Simulation summary

| crystal | symmetry | case | method | calculated energy band gap [eV] |
|---|---|---|---|---|
| Ba2SrSi6N2O12 | P3 | at 3 gigapascals | HSE06@PBE | 6.5 |